## Cs2PbCl2Br2 [I4/mmm, no. 139]
r2SCAN+SOC results
computed band-gap energy: 2.07 eV

## ScGe2 [Cmcm]
MACE-MPA-0 (machine-learned potential) results
ΔH_f: -0.58 eV atom⁻¹

## Ti3TaRu2 [P4/mmm, no. 123]
PBEsol results
bulk modulus: 201 GPa

## Ti2GaC [R-3m, no. 166]
r2SCAN results
lattice parameter a: 3.068 Å
lattice parameter c: 20.01 Å

## wolframite-type indium tantalate, Tl replacing In (Tl_In), doped with 12.5% thallium
GW (G₀W₀@PBEsol) results
computed largest energy gap near the Fermi level: 4.623 eV
computed HOMO-LUMO gap: 4.623 eV

## Sc2Ni6Si (001) surface [C2/m, no. 12], 10.7-Å-thick slab
BEEF-vdW results
D(E) averaged from about 0.2 eV below to about 0.2 eV above E_F: 0.605 states/eV per atom

## Y2RhGa6 [P-3], neutral Rh-on-Y antisite, 27-atom cell
WC results
D(E) averaged from about 0.4 eV below to about 0.4 eV above E_F: 0.477 states/eV per atom

## MgNi2IrO6 [R3, no. 146], Sn replacing Ni (Sn_Ni) (site 1 of 2), 1/8 substitution
r2SCAN+rVV10 results
remark: doubtful
total magnetization of the cell: 4 μB
maximum spin magnetic moment on a single atom: 1.411 μB

## SrLa2Cu6, (10-10) film, about 13 Å thick ({11-20} on the underlying hexagonal axes)
PBEsol results
D(E) averaged from about 0.2 eV below to about 0.2 eV above E_F: 0.772 states/eV per atom

## ordered W0.4Mo0.6Se2 [Cm, no. 8]
r2SCAN+D3(BJ) results
cell volume per atom: 20.5 A^3/atom

## CaAu2Al [R-3m, no. 166]
SG4 results
remark: doubtful: it includes the strain energy of another functional's geometry
ΔH_f: -0.58 eV atom⁻¹

## TaNb2Mo3 (010) surface [Amm2, no. 38], 6.4-Å-thick slab
PBEsol results
work function Φ: 3.91 eV